Task: estimate the r2SCAN result for hieratite (potassium hexafluorosilicate).
Answer: density 2.81 g/cm³ and energy above competing phases -72 meV/atom
Experiment gives it a density of 2.666 g/cm³ (cubic, 290 K).

Q: What does r2SCAN give for Zr2TiZn [P4/mmm] (no spin)?
A: The formation energy is -0.11 eV/atom.

Task: estimate the r2SCAN+rVV10 result for Li2HgSeI2 [Cmc21, No. 36].
Answer: static dielectric constant 7.8

Task: estimate the r2SCAN result for Cs2Ag3Cl [P-3m1, No. 164] (wavelength: 633, thickness: 10).
Answer: yellowness b* 21, chroma C* 22, share of sunlight that a flat surface absorbs 41 %, transmittance of daylight through a film 10 nm thick 88 %, width of the hyperbolic range of photon energy 1.47 eV and contrast of the reflectance between polarisations at 633 nm 65 points

Task: estimate the r2SCAN+rVV10 result for LiBaBi [P-6m2, No. 187].
Answer: net magnetic moment 0.00 μB/atom

Q: What does r2SCAN give for NaYSi2 [Amm2]?
A: The density is 3.17 g/cm³, the energy above competing phases is 61 meV/atom, the cohesive energy is 4.07 eV/atom and the states at Fermi level is 0.17 per eV per atom.

Task: estimate the r2SCAN, for the best-conducting or the mean polarisation result for Ni6SiTe2 [I4mm, No. 107].
Answer: energy of the lowest plasmon for the best-conducting or the mean polarisation 19.17 eV

Q: What does r2SCAN+rVV10 give for Tl2PdCl6 [Fm-3m, No. 225]?
A: The net magnetic moment is 0.00 μB/atom.

Q: What does r2SCAN+rVV10 give for Th3Pt4Sb4 [I-42m, No. 121]?
A: The calculated Kane energy of the transition across the least direct gap is 5.99 eV and the calculated height of the onset of absorption above the band gap is 0.32 eV.

Task: estimate the a calculation of effective masses (r2SCAN on HSE06's structure, without spin-orbit coupling) result for YSbO4 [P2/c, No. 13].
Answer: hole mass in the lightest direction 2.30 mₑ, hole mass in the heaviest direction 5.37 mₑ, holes' distance to the next band at their edge 0.11 eV, electrons' least distance to the next band, among the states near their edge 1.97 eV, holes' least distance to the next band, among the states near their edge 0.00 eV and distance from the electrons' edge to the other spin's 0.00 eV

Q: What does r2SCAN+rVV10 give for Cs3Lu3Hf2S10 [Cm, No. 8]?
A: The static dielectric constant is 12.7.

Q: What does r2SCAN+rVV10 with independent particles and HSE06's gap, at 589 nm give for K2TeI2Cl4 [Pnnm, No. 58]?
A: The birefringence at 589 nm, if that lies below the direct gap is 0.869 and the refractive index at 589 nm, if that lies below the direct gap is 2.52.

Task: estimate the phonons alone in r2SCAN, at 300 K result for MoTcP2 [P-6m2, No. 187].
Answer: mean free path of electrons at 300 K in r2SCAN 7.3 nm

Q: What does r2SCAN+rVV10 give for Mn4Se3S [R-3m, No. 166]?
A: The hole mass in the heaviest direction is 0.83 mₑ, the holes' distance to the next band at their edge is 0.00 eV, the electrons' least distance to the next band, among the states near their edge is 0.07 eV and the holes' least distance to the next band, among the states near their edge is 0.00 eV.

Task: estimate the an independent-particle absorption spectrum (r2SCAN+rVV10, shifted to HSE06's gap) result for W3P2Se6F6 [P321, No. 150].
Answer: birefringence at 589 nm 1.384, refractive index at 589 nm 3.30 and calculated height of the onset of absorption above the band gap 0.00 eV

Q: What does r2SCAN give for W2Tc2Al11 [P-1, No. 2]?
A: The formation energy is -0.34 eV/atom.